First-principles data

Compound, Space group, Functional, Net moment [μB per atom]
monoclinic Li₂UO₃, C2/m, HSE12, 0.33